First-principles data

Compound & Space group & Theory & Formation energy [eV/atom] \\
\hline
Ba$_2$SeF$_2$ & I4/mmm, #139 & r2SCAN+rVV10 & -3.48 \\